Calculated properties

Nb14CoB30 [P6/mmm] was studied in r2SCAN, where its magnetic moment equals 0.00 μB per atom.
Ag8MgAl7O16 [C2/m] was studied in r2SCAN (remark: the magnetic order is undecided), where its magnetic moment equals 0.03 μB per atom.
Within r2SCAN, Sc2O3 (scandium oxide) [C2/m] is found to have a magnetic moment of 0.00 μB per atom.
Within r2SCAN, Gd25Mo3O48 [R-3] (remark: the magnetic order is undecided) is found to have a magnetic moment of 2.26 μB per atom.
Within r2SCAN, KIr2O4 [Pmmn] (remark: the magnetic order is undecided) is found to have a magnetic moment of 0.07 μB per atom.
Within r2SCAN+U+rVV10, Bi2NiMn2O8 [C2/m] (remark: the magnetic order is undecided) is found to have a magnetic moment of 0.00 μB per atom.
Na2Zr3As3S2 [I4/mmm] was studied in r2SCAN+rVV10, where its magnetic moment equals 0.00 μB per atom.
Within r2SCAN+rVV10, Ba3BiAs [P21/c] is found to have a magnetic moment of 0.00 μB per atom.
U2Zr7C5N4 [Immm] was studied in r2SCAN, where its magnetic moment equals 0.00 μB per atom.
NaCa3GeSe3 [I-43m] was studied in r2SCAN, where its magnetic moment equals 0.00 μB per atom.
Within r2SCAN, TiFeSi2 [Pbam] is found to have a magnetic moment of 0.00 μB per atom.
Mg3GeS4 [Cmmm] was studied in r2SCAN+rVV10, where its magnetic moment equals 0.00 μB per atom.
Within r2SCAN, Ga2S3 (gallium(III) sulfide) [I-4] is found to have a magnetic moment of 0.00 μB per atom.
Within r2SCAN+U, Sr7LuMn8Se8O48 [P1] (remark: the magnetic order is undecided) is found to have a magnetic moment of 0.01 μB per atom.
Hg2In3AlSn2P8 [P-4] was studied in r2SCAN+rVV10, where its magnetic moment equals 0.00 μB per atom.
Within r2SCAN+rVV10, Na4CuAgAs2 [C2/m] is found to have a magnetic moment of 0.00 μB per atom.
Within r2SCAN, NiZrTe [P4/nmm] is found to have a magnetic moment of 0.00 μB per atom.
Hf3Te2O12 [Ia-3d] was studied in r2SCAN, where its magnetic moment equals 0.00 μB per atom.
Cr3Si-type trimolybdenum silicide was studied in r2SCAN, where its magnetic moment equals 0.00 μB per atom.
Within r2SCAN+rVV10, TiVO4 [Pmma] (remark: the magnetic order is undecided) is found to have a magnetic moment of 0.17 μB per atom.
Within r2SCAN+rVV10, MgSnTe2 [R-3m] is found to have a magnetic moment of 0.00 μB per atom.
Within r2SCAN, Ag5Pb3Zn8In(AsO4)12 [C2] is found to have a magnetic moment of 0.00 μB per atom.
Bi2TeS2 [Pnma] was studied in r2SCAN+D4, where its magnetic moment equals 0.00 μB per atom.
Zn4PSe2I [I-42m] was studied in r2SCAN, where its magnetic moment equals 0.00 μB per atom.